Calculated properties

optB88-vdW//rev-vdW-DF2 predicts that CH3CH2OH* → CH3CH2O* + H* on Ru(0001) precovered with 9.8 O/nm² (1.02 nm² cell) (remark: the same calculation in rev-vdW-DF2 missed its lab check on clean surfaces' barriers; any barrier to entering the layer is left out) has a transition-state energy referenced to the vapour-phase reactant of 0.03 eV.

r2SCAN+rVV10//rev-vdW-DF2 gives CH3OH* → CH3O* + H* on Mo(110) precovered with 10.7 O/nm² (1.12 nm² cell) (remark: the same calculation in rev-vdW-DF2 missed its lab check on clean surfaces' barriers; the layer has a lower arrangement that the search missed; any barrier to entering the layer is left out) a transition-state energy referenced to the vapour-phase reactant of -0.46 eV.